Calculations on a surface Co atom (bonded to 7 Si, and to Si of the adsorbate; 0.4 Å below the adsorbate-free surface's top heavy atom) beside reacted SiHMe3 (split into C3H9Si (on Co) and H (on Co and Si)) on adsorbate-free CoSi₂(111) cut to expose an intact Si-Co-Si sandwich layer (coverage 0.91 × 10¹⁴ cm⁻²) with r²SCAN on r²SCAN+rVV10 geometries (remark: other products may be lower) yield a Co Bader charge (ground state) of -1.07 e and a Bader charge of Co with the core hole (hole charge included) of -0.79 e.
With rev-vdW-DF2//r²SCAN+rVV10, we obtain for the reaction SiH2CH3* + H* → SiH2* + CH4(g) (elimination from an adsorbed fragment; the group's CH3 leaves with the other site's H) at two neighbouring atoms of a step's edge (Si-SiH2CH3 and Si-H) on otherwise H-terminated Si(001)-(2×1) with nonrebonded SB steps (cell cross-section 4.73 nm² parallel to the surface) (remark: not checked against measurements) a reaction energy to the separated products at the best site found of 0.85 eV.